Ti–Hg pair (neutral atoms, isolated), lowest-energy state found, with respect to the isolated atoms | scalar-relativistic Hartree-Fock (remark: not checked against measurements) | V(r = 2.2 Å) 2.855 eV | V(r = 2.4 Å) 1.699 eV | V(r = 2.6 Å) 1.074 eV
an isolated pair of neutral Cu and Hf atoms, lowest electronic state found, relative to the separate atoms | scalar-relativistic LDA (remark: not checked against measurements; lacks spin-orbit coupling, which matters here) | V(r = 1 Å) 139.1 eV | V(r = 1.1 Å) 84.14 eV | V(r = 1.2 Å) 50.84 eV | V(r = 1.3 Å) 30.56 eV | V(r = 1.4 Å) 18.10 eV | V(r = 1.5 Å) 10.36 eV
Co–Pt pair (neutral atoms, isolated), lowest-energy state found, with respect to the isolated atoms | scalar-relativistic ωB97M-V (remark: not checked against measurements; lacks spin-orbit coupling, which matters here) | V(r = 1.6 Å) 6.434 eV | V(r = 1.8 Å) 0.681 eV | V(r = 2 Å) -1.637 eV
He–Tl pair (neutral atoms, isolated), lowest-energy state found, with respect to the isolated atoms | scalar-relativistic PBE0 (remark: not checked against measurements; lacks spin-orbit coupling, which matters here) | V(r = 0.6 Å) 163.5 eV | V(r = 0.7 Å) 99.95 eV | V(r = 0.8 Å) 63.55 eV | V(r = 0.9 Å) 41.32 eV | V(r = 1 Å) 27.23 eV | V(r = 1.1 Å) 18.16 eV
an isolated pair of neutral Mo and Bi atoms, lowest electronic state found, relative to the separate atoms | scalar-relativistic LDA (remark: not checked against measurements; lacks spin-orbit coupling, which matters here) | V(r = 2 Å) 1.090 eV | V(r = 2.2 Å) -2.013 eV | V(r = 2.4 Å) -2.978 eV
K–Sb pair (neutral atoms, isolated), lowest-energy state found, with respect to the isolated atoms | scalar-relativistic ωB97M-V (remark: not checked against measurements) | V(r = 2 Å) 4.279 eV | V(r = 2.2 Å) 2.107 eV | V(r = 2.4 Å) 0.668 eV | V(r = 2.6 Å) -0.257 eV | V(r = 2.8 Å) -0.862 eV
K–La pair (neutral atoms, isolated), lowest-energy state found, with respect to the isolated atoms | scalar-relativistic MP2 (remark: not checked against measurements) | V(r = 1.6 Å) 23.24 eV | V(r = 1.8 Å) 12.42 eV | V(r = 2 Å) 6.409 eV | V(r = 2.2 Å) 3.245 eV | V(r = 2.4 Å) 1.785 eV | V(r = 2.6 Å) 1.015 eV
an isolated pair of neutral Cr and As atoms, lowest electronic state found, relative to the separate atoms | scalar-relativistic r²SCAN (remark: not checked against measurements) | V(r = 1.2 Å) 42.02 eV | V(r = 1.3 Å) 26.56 eV | V(r = 1.4 Å) 16.50 eV | V(r = 1.5 Å) 9.647 eV | V(r = 1.6 Å) 5.166 eV | V(r = 1.8 Å) 0.413 eV
Br–Pt pair (neutral atoms, isolated), lowest-energy state found, with respect to the isolated atoms | scalar-relativistic ωB97M-V (remark: not checked against measurements; lacks spin-orbit coupling, which matters here) | V(r = 1.8 Å) 1.357 eV | V(r = 2 Å) -1.944 eV | V(r = 2.2 Å) -2.897 eV
C–W pair (neutral atoms, isolated), lowest-energy state found, with respect to the isolated atoms | scalar-relativistic CCSD(T) (remark: not checked against measurements) | V(r = 0.5 Å) 673.7 eV | V(r = 0.6 Å) 374.4 eV | V(r = 0.7 Å) 213.7 eV
S–Hg pair (neutral atoms, isolated), lowest-energy state found, with respect to the isolated atoms | scalar-relativistic LDA (remark: not checked against measurements) | V(r = 0.7 Å) 607.2 eV | V(r = 0.8 Å) 365.6 eV | V(r = 0.9 Å) 222.0 eV | V(r = 1 Å) 137.3 eV | V(r = 1.1 Å) 86.44 eV | V(r = 1.2 Å) 54.89 eV
Si–Ru pair (neutral atoms, isolated), lowest-energy state found, with respect to the isolated atoms | scalar-relativistic PBE0 (remark: not checked against measurements) | V(r = 0.2 Å) 11111.7 eV | V(r = 0.25 Å) 6804.8 eV | V(r = 0.3 Å) 4461.6 eV | V(r = 0.35 Å) 3101.2 eV | V(r = 0.4 Å) 2218.7 eV | V(r = 0.45 Å) 1587.6 eV
Ar–In pair (neutral atoms, isolated), lowest-energy state found, with respect to the isolated atoms | scalar-relativistic MP2 (remark: not checked against measurements) | V(r = 0.7 Å) 557.0 eV | V(r = 0.8 Å) 336.8 eV | V(r = 0.9 Å) 213.5 eV | V(r = 1 Å) 141.3 eV | V(r = 1.1 Å) 96.34 eV | V(r = 1.2 Å) 66.61 eV
Os–Bi pair (neutral atoms, isolated), lowest-energy state found, with respect to the isolated atoms | scalar-relativistic LDA (remark: not checked against measurements; lacks spin-orbit coupling, which matters here) | V(r = 1.2 Å) 152.7 eV | V(r = 1.3 Å) 98.76 eV | V(r = 1.4 Å) 63.33 eV | V(r = 1.5 Å) 39.88 eV | V(r = 1.6 Å) 24.57 eV | V(r = 1.8 Å) 6.639 eV
Kr–I pair (neutral atoms, isolated), lowest-energy state found, with respect to the isolated atoms | scalar-relativistic MP2 (remark: not checked against measurements) | V(r = 2.6 Å) 1.003 eV | V(r = 2.8 Å) 0.471 eV | V(r = 3 Å) 0.204 eV | V(r = 3.25 Å) 0.052 eV | V(r = 3.5 Å) -0.006 eV
I–Os pair (neutral atoms, isolated), lowest-energy state found, with respect to the isolated atoms | scalar-relativistic Hartree-Fock (remark: not checked against measurements) | V(r = 0.9 Å) 514.4 eV | V(r = 1 Å) 329.5 eV | V(r = 1.1 Å) 214.4 eV
an isolated pair of neutral Lu and Tl atoms, lowest electronic state found, relative to the separate atoms | scalar-relativistic LDA (remark: not checked against measurements; lacks spin-orbit coupling, which matters here) | V(r = 1.2 Å) 129.6 eV | V(r = 1.3 Å) 85.34 eV | V(r = 1.4 Å) 56.71 eV | V(r = 1.5 Å) 37.68 eV | V(r = 1.6 Å) 24.99 eV | V(r = 1.8 Å) 10.58 eV
an isolated pair of neutral B and Cl atoms, lowest electronic state found, relative to the separate atoms | scalar-relativistic MP2 (remark: not checked against measurements) | V(r = 0.7 Å) 102.0 eV | V(r = 0.8 Å) 64.12 eV | V(r = 0.9 Å) 37.66 eV | V(r = 1 Å) 20.29 eV | V(r = 1.1 Å) 9.369 eV | V(r = 1.2 Å) 2.692 eV
isolated K⁰–K⁰ atom pair, lowest-energy state found, with respect to the isolated atoms | scalar-relativistic MP2 (remark: not checked against measurements) | V(r = 3 Å) -0.021 eV | V(r = 3.25 Å) -0.224 eV
Cd–W pair (neutral atoms, isolated), lowest-energy state found, with respect to the isolated atoms | scalar-relativistic Hartree-Fock (remark: not checked against measurements) | V(r = 0.9 Å) 427.8 eV | V(r = 1 Å) 266.8 eV
V–Fe pair (neutral atoms, isolated), lowest-energy state found, with respect to the isolated atoms | scalar-relativistic LDA (remark: not checked against measurements) | V(r = 0.5 Å) 1053.1 eV | V(r = 0.6 Å) 524.4 eV | V(r = 0.7 Å) 273.5 eV | V(r = 0.8 Å) 149.2 eV | V(r = 0.9 Å) 82.91 eV | V(r = 1 Å) 44.74 eV
an isolated pair of neutral B and Sb atoms, lowest electronic state found, relative to the separate atoms | scalar-relativistic MP2 (remark: not checked against measurements) | V(r = 0.9 Å) 73.50 eV | V(r = 1 Å) 47.27 eV | V(r = 1.1 Å) 30.46 eV | V(r = 1.2 Å) 19.20 eV | V(r = 1.3 Å) 11.49 eV | V(r = 1.4 Å) 6.218 eV
Mg–Cs pair (neutral atoms, isolated), lowest-energy state found, with respect to the isolated atoms | scalar-relativistic ωB97M-V (remark: not checked against measurements) | V(r = 1.8 Å) 10.96 eV | V(r = 2 Å) 6.555 eV | V(r = 2.2 Å) 4.150 eV | V(r = 2.4 Å) 2.733 eV | V(r = 2.6 Å) 1.844 eV | V(r = 2.8 Å) 1.259 eV
Ta–Re pair (neutral atoms, isolated), lowest-energy state found, with respect to the isolated atoms | scalar-relativistic LDA (remark: not checked against measurements; lacks spin-orbit coupling, which matters here) | V(r = 1.8 Å) -5.455 eV | V(r = 2 Å) -7.014 eV